DFT results

The (110) surface of MgTiTa (space group P4/nmm) (6.9 Å film) was studied in r2SCAN+SOC (remark: doubtful: it includes the strain energy of another functional's geometry), where its surface energy per unit area equals 1.79 J/m^2.
Within DFT-LDA, a neutral missing palladium atom in PdRuZr₄ (space group P4/mmm) (24 atoms per supercell) is found to have a DOS within ~0.4 eV of E_F of 0.919 states/eV per atom.